Calculations on CaSc2HfO6 (R3) with r2SCAN meta-GGA yield a nearest-neighbour Sc–O distance of 2.04 Å, a nearest-neighbour Hf–O distance of 2.06 Å and a nearest-neighbour Ca–O distance of 2.28 Å.

Calculations on La₆Ir₂AsSe₃ (C2/m) with r2SCAN+rVV10 yield a nearest-neighbour La–Ir distance of 2.86 Å, a nearest-neighbour La–As distance of 3.02 Å and a nearest-neighbour La–Se distance of 3.09 Å.

Calculations on Al2AmCmO6 (Imm2) with r2SCAN meta-GGA yield a nearest-neighbour Al–O distance of 1.89 Å, a shortest Cm–O bond length of 2.36 Å and a nearest-neighbour Am–O distance of 2.37 Å.

With r2SCAN meta-GGA, we obtain for Cu₈GeSe₆ (Cc) a nearest-neighbour Cu–Se distance of 2.33 Å and a nearest-neighbour Ge–Se distance of 2.34 Å.

With r2SCAN meta-GGA, we obtain for FeZn₆ (Fm3̄m) a nearest-neighbour Fe–Zn distance of 2.62 Å.

With r2SCAN+rVV10, we obtain for AmAt₃ (R3̄) a nearest-neighbour Am–At distance of 3.19 Å.

With r2SCAN meta-GGA, we obtain for SrPd₃Sn₂ (P6/mmm) a nearest-neighbour Pd–Sn distance of 2.71 Å and a nearest-neighbour Sr–Sn distance of 3.46 Å.

With r2SCAN meta-GGA, we obtain for Pd₂CuZn₉ (P1̄) a nearest-neighbour Pd–Zn distance of 2.57 Å, a nearest-neighbour Cu–Zn distance of 2.60 Å and a nearest-neighbour spacing d(Zn–Zn) of 2.60 Å.

With r2SCAN+U+rVV10, we obtain for HgCoBr4 (P-42c) a nearest-neighbour Co–Br distance of 2.42 Å and a nearest-neighbour Hg–Br distance of 2.64 Å.

With r2SCAN+rVV10, we obtain for Pa₂PuS₆ (C2/m) a nearest-neighbour Pa–S distance of 2.60 Å and a nearest-neighbour Pu–S distance of 2.77 Å.

Calculations on Cs2Ac2NpS6 (C2/m) with r2SCAN+rVV10 yield a nearest-neighbour Np–S distance of 2.72 Å, a nearest-neighbour Ac–S distance of 2.97 Å and a nearest-neighbour Cs–S distance of 3.52 Å.

With r2SCAN+rVV10, we obtain for RbNaSrBr₄ (P2₁/m) a nearest-neighbour Na–Br distance of 2.74 Å, a nearest-neighbour Sr–Br distance of 3.04 Å and a nearest-neighbour Rb–Br distance of 3.31 Å.

With r2SCAN+U, we obtain for UP₂O₇ (Pna2₁) a nearest-neighbour P–O distance of 1.49 Å and a nearest-neighbour U–O distance of 2.24 Å.

With r2SCAN meta-GGA, we obtain for LaMgGe (P4/nmm) a nearest-neighbour Mg–Ge distance of 2.80 Å and a nearest-neighbour La–Ge distance of 3.25 Å.

Calculations on Gd₃UO₄Br₄ (Amm2) with r2SCAN+rVV10 yield a nearest-neighbour Gd–O distance of 2.26 Å, a nearest-neighbour U–O distance of 2.32 Å and a nearest-neighbour Gd–Br distance of 3.14 Å.

Calculations on ordered TiPtSn₀.₅Si₀.₅ (Pm) with r2SCAN meta-GGA yield a nearest-neighbour Ti–Pt distance of 2.49 Å, a nearest-neighbour Pt–Si distance of 2.50 Å and a nearest-neighbour Pt–Sn distance of 2.63 Å.

Calculations on K₂Ca₃Cl₈ (C2/m) with r2SCAN+rVV10 yield a nearest-neighbour Ca–Cl distance of 2.69 Å and a nearest-neighbour K–Cl distance of 3.07 Å.

With r2SCAN meta-GGA, we obtain for Ti₅CrGa₂ (P4̄m2) a nearest-neighbour spacing d(Ti–Ti) of 2.49 Å, a nearest-neighbour Ti–Cr distance of 2.52 Å and a nearest-neighbour Ti–Ga distance of 2.79 Å.

With r2SCAN meta-GGA, we obtain for BaLa₂TiN₄ (Cmcm) a nearest-neighbour Ti–N distance of 1.87 Å, a nearest-neighbour La–N distance of 2.52 Å and a nearest-neighbour Ba–N distance of 2.98 Å.

Calculations on Ra₂PuSnO₆ (Fm3̄m) with r2SCAN meta-GGA yield a nearest-neighbour Sn–O distance of 2.08 Å, a nearest-neighbour Pu–O distance of 2.22 Å and a nearest-neighbour Ra–O distance of 3.04 Å.

Calculations on CdAt (P3̄m1) with r2SCAN+rVV10 yield a nearest-neighbour spacing d(Cd–Cd) of 2.66 Å and a nearest-neighbour Cd–At distance of 3.05 Å.

With r2SCAN+U, we obtain for Zn₂Cr₂O₇ (Cm) a nearest-neighbour Cr–O distance of 1.61 Å and a nearest-neighbour Zn–O distance of 1.97 Å.

With r2SCAN+U, we obtain for Rb₂RaU₂O₇ (I4/mmm) a nearest-neighbour U–O distance of 1.97 Å, a nearest-neighbour Rb–O distance of 2.84 Å and a nearest-neighbour Ra–O distance of 3.00 Å.

Calculations on Na₂LiPuBr₆ (R3) with r2SCAN+U yield a nearest-neighbour Li–Br distance of 2.73 Å, a nearest-neighbour Pu–Br distance of 2.87 Å and a nearest-neighbour Na–Br distance of 2.90 Å.

Calculations on NbZn₇ (Fm3̄m) with r2SCAN meta-GGA yield a nearest-neighbour Nb–Zn distance of 2.76 Å and a nearest-neighbour spacing d(Zn–Zn) of 2.76 Å.

With r2SCAN meta-GGA, we obtain for Li2CaSiSe4 (I-42m) a nearest-neighbour Si–Se distance of 2.27 Å, a nearest-neighbour Li–Se distance of 2.56 Å and a nearest-neighbour Ca–Se distance of 3.19 Å.

With r2SCAN+U, we obtain for Tl₂HgNpBr₆ (R3) a nearest-neighbour Np–Br distance of 2.77 Å, a nearest-neighbour Tl–Br distance of 3.31 Å and a nearest-neighbour Tl–Hg distance of 3.52 Å.

Calculations on Y₆Sb₂AsSe₃ (C2/m) with r2SCAN+rVV10 yield a nearest-neighbour Y–As distance of 2.85 Å, a nearest-neighbour Y–Se distance of 2.88 Å and a nearest-neighbour Y–Sb distance of 3.00 Å.

Calculations on Ag2PO4 (I4/mmm) with r2SCAN meta-GGA yield a nearest-neighbour P–O distance of 1.54 Å and a nearest-neighbour Ag–O distance of 2.24 Å.

Calculations on CsNS2O4F2 (P21/c) with r2SCAN meta-GGA yield a nearest-neighbour S–O distance of 1.43 Å, a nearest-neighbour N–S distance of 1.58 Å, a nearest-neighbour S–F distance of 1.59 Å and a nearest-neighbour Cs–O distance of 3.11 Å.

Calculations on TiTaV₂Ge₂ (P4mm) with r2SCAN meta-GGA yield a nearest-neighbour spacing d(V–V) of 2.53 Å, a nearest-neighbour V–Ge distance of 2.57 Å, a nearest-neighbour Ta–Ge distance of 2.63 Å and a nearest-neighbour Ti–Ge distance of 2.63 Å.

Calculations on SrY₂Ga₂ (P4/mbm) with r2SCAN meta-GGA yield a nearest-neighbour spacing d(Ga–Ga) of 2.69 Å, a nearest-neighbour Y–Ga distance of 3.15 Å and a nearest-neighbour Sr–Ga distance of 3.28 Å.